## gaseous AlCl2(NMe3), name: dichloro(trimethylamine)aluminium
binary-encounter-Bethe (BEB) theory on G0W0 levels//ωB97X-D3(BJ) results
remark: not checked against measurements
total electron-impact ionization cross section at 50 eV: 20.6 Å²
total electron-impact ionization cross section at 70 eV: 21.3 Å²
total electron-impact ionization cross section at 100 eV: 20.4 Å²
total electron-impact ionization cross section at 200 eV: 15.7 Å²
total electron-impact ionization cross section at 500 eV: 9.01 Å²
total electron-impact ionization cross section at 1000 eV: 5.41 Å²

## gaseous Ni(CO)3(SMe2), name: tricarbonyl(dimethyl sulfide)nickel
binary-encounter-Bethe (BEB) theory on G0W0 levels//ωB97X-D3(BJ) results
remark: not checked against measurements
total electron-impact ionization cross section at 50 eV: 20.3 Å²
total electron-impact ionization cross section at 70 eV: 22.4 Å²
total electron-impact ionization cross section at 100 eV: 22.8 Å²
total electron-impact ionization cross section at 200 eV: 19.6 Å²
total electron-impact ionization cross section at 500 eV: 12.5 Å²
total electron-impact ionization cross section at 1000 eV: 7.83 Å²

## gaseous Mo(CO)(N2), name: carbonyl(dinitrogen)molybdenum
binary-encounter-Bethe (BEB) theory on G0W0 levels//ωB97X-D3(BJ) results
remark: not checked against measurements; a ground state's spin is unsure
total electron-impact ionization cross section at 50 eV: 13.2 Å²
total electron-impact ionization cross section at 70 eV: 13.8 Å²
total electron-impact ionization cross section at 100 eV: 13.4 Å²
total electron-impact ionization cross section at 200 eV: 10.8 Å²
total electron-impact ionization cross section at 500 eV: 6.44 Å²
total electron-impact ionization cross section at 1000 eV: 3.93 Å²

## gaseous InMe(Me-amd), name: (N,N'-dimethylacetamidinato)(methyl)indium
binary-encounter-Bethe (BEB) theory on G0W0 levels//ωB97X-D3(BJ) results
remark: not checked against measurements
total electron-impact ionization cross section at 50 eV: 23.0 Å²
total electron-impact ionization cross section at 70 eV: 24.2 Å²
total electron-impact ionization cross section at 100 eV: 23.6 Å²
total electron-impact ionization cross section at 200 eV: 18.8 Å²
total electron-impact ionization cross section at 500 eV: 11.2 Å²
total electron-impact ionization cross section at 1000 eV: 6.82 Å²

## gaseous Y(allyl)3, name: tris(allyl)yttrium
binary-encounter-Bethe (BEB) theory on G0W0 levels//ωB97X-D3(BJ) results
remark: not checked against measurements
total electron-impact ionization cross section at 50 eV: 29.3 Å²
total electron-impact ionization cross section at 70 eV: 30.4 Å²
total electron-impact ionization cross section at 100 eV: 29.1 Å²
total electron-impact ionization cross section at 200 eV: 22.6 Å²
total electron-impact ionization cross section at 500 eV: 13.0 Å²
total electron-impact ionization cross section at 1000 eV: 7.83 Å²

## gaseous Cr(PF3)2, name: bis(trifluorophosphine)chromium
binary-encounter-Bethe (BEB) theory on G0W0 levels//ωB97X-D3(BJ) results
remark: not checked against measurements
total electron-impact ionization cross section at 50 eV: 14.7 Å²
total electron-impact ionization cross section at 70 eV: 16.7 Å²
total electron-impact ionization cross section at 100 eV: 17.4 Å²
total electron-impact ionization cross section at 200 eV: 15.5 Å²
total electron-impact ionization cross section at 500 eV: 10.1 Å²
total electron-impact ionization cross section at 1000 eV: 6.36 Å²

## gaseous GeCl(NMe2)2, name: chlorobis(dimethylamido)germanium
binary-encounter-Bethe (BEB) theory on G0W0 levels//ωB97X-D3(BJ) results
remark: not checked against measurements
total electron-impact ionization cross section at 50 eV: 23.4 Å²
total electron-impact ionization cross section at 70 eV: 24.4 Å²
total electron-impact ionization cross section at 100 eV: 23.5 Å²
total electron-impact ionization cross section at 200 eV: 18.3 Å²
total electron-impact ionization cross section at 500 eV: 10.6 Å²
total electron-impact ionization cross section at 1000 eV: 6.35 Å²

## gaseous Fe(dmbd)(CO)2, name: dicarbonyl(2,3-dimethylbutadiene)iron
binary-encounter-Bethe (BEB) theory on G0W0 levels//ωB97X-D3(BJ) results
remark: not checked against measurements; a ground state's spin is unsure
total electron-impact ionization cross section at 50 eV: 24.3 Å²
total electron-impact ionization cross section at 70 eV: 26.3 Å²
total electron-impact ionization cross section at 100 eV: 26.2 Å²
total electron-impact ionization cross section at 200 eV: 21.8 Å²
total electron-impact ionization cross section at 500 eV: 13.4 Å²
total electron-impact ionization cross section at 1000 eV: 8.25 Å²

## gaseous GaH(PH3), name: hydrido(phosphine)gallium
binary-encounter-Bethe (BEB) theory on G0W0 levels//ωB97X-D3(BJ) results
remark: not checked against measurements
total electron-impact ionization cross section at 50 eV: 9.66 Å²
total electron-impact ionization cross section at 70 eV: 9.63 Å²
total electron-impact ionization cross section at 100 eV: 8.96 Å²
total electron-impact ionization cross section at 200 eV: 6.82 Å²
total electron-impact ionization cross section at 500 eV: 4.04 Å²
total electron-impact ionization cross section at 1000 eV: 2.51 Å²

## gaseous ZnEt, name: ethylzinc
binary-encounter-Bethe (BEB) theory on G0W0 levels//ωB97X-D3(BJ) results
remark: not checked against measurements
total electron-impact ionization cross section at 50 eV: 9.32 Å²
total electron-impact ionization cross section at 70 eV: 9.77 Å²
total electron-impact ionization cross section at 100 eV: 9.54 Å²
total electron-impact ionization cross section at 200 eV: 7.84 Å²
total electron-impact ionization cross section at 500 eV: 4.93 Å²
total electron-impact ionization cross section at 1000 eV: 3.13 Å²

## gaseous Si(vinyl)3, name: trivinylsilicon
binary-encounter-Bethe (BEB) theory on G0W0 levels//ωB97X-D3(BJ) results
remark: not checked against measurements
total electron-impact ionization cross section at 50 eV: 19.1 Å²
total electron-impact ionization cross section at 70 eV: 19.7 Å²
total electron-impact ionization cross section at 100 eV: 18.8 Å²
total electron-impact ionization cross section at 200 eV: 14.4 Å²
total electron-impact ionization cross section at 500 eV: 8.27 Å²
total electron-impact ionization cross section at 1000 eV: 4.96 Å²

## gaseous MoCp2Me, name: bis(cyclopentadienyl)(methyl)molybdenum
binary-encounter-Bethe (BEB) theory on G0W0 levels//ωB97X-D3(BJ) results
remark: not checked against measurements
total electron-impact ionization cross section at 50 eV: 34.6 Å²
total electron-impact ionization cross section at 70 eV: 35.8 Å²
total electron-impact ionization cross section at 100 eV: 34.3 Å²
total electron-impact ionization cross section at 200 eV: 26.7 Å²
total electron-impact ionization cross section at 500 eV: 15.4 Å²
total electron-impact ionization cross section at 1000 eV: 9.30 Å²

## gaseous RuCp(dmpd), name: (cyclopentadienyl)(2,4-dimethylpentadienyl)ruthenium
binary-encounter-Bethe (BEB) theory on G0W0 levels//ωB97X-D3(BJ) results
remark: not checked against measurements
total electron-impact ionization cross section at 50 eV: 37.8 Å²
total electron-impact ionization cross section at 70 eV: 39.4 Å²
total electron-impact ionization cross section at 100 eV: 37.9 Å²
total electron-impact ionization cross section at 200 eV: 29.8 Å²
total electron-impact ionization cross section at 500 eV: 17.3 Å²
total electron-impact ionization cross section at 1000 eV: 10.5 Å²

## gaseous W(OH)4, name: tetrahydroxotungsten
binary-encounter-Bethe (BEB) theory on G0W0 levels//ωB97X-D3(BJ) results
remark: not checked against measurements
total electron-impact ionization cross section at 50 eV: 13.2 Å²
total electron-impact ionization cross section at 70 eV: 14.2 Å²
total electron-impact ionization cross section at 100 eV: 14.2 Å²
total electron-impact ionization cross section at 200 eV: 11.8 Å²
total electron-impact ionization cross section at 500 eV: 7.23 Å²
total electron-impact ionization cross section at 1000 eV: 4.46 Å²

## gaseous OsH2, name: osmium dihydride
binary-encounter-Bethe (BEB) theory on G0W0 levels//ωB97X-D3(BJ) results
remark: not checked against measurements
total electron-impact ionization cross section at 50 eV: 8.78 Å²
total electron-impact ionization cross section at 70 eV: 8.83 Å²
total electron-impact ionization cross section at 100 eV: 8.34 Å²
total electron-impact ionization cross section at 200 eV: 6.43 Å²
total electron-impact ionization cross section at 500 eV: 3.72 Å²
total electron-impact ionization cross section at 1000 eV: 2.24 Å²